DFT results

EAM (force field) run on AlMoWNi [F-43m, #216] (remark: without LO-TO splitting) finished: highest zone-center phonon = 280 cm⁻¹
PBEsol run on B11 ZrAg [P4/nmm] (remark: without LO-TO splitting) finished: highest zone-center phonon = 213 cm⁻¹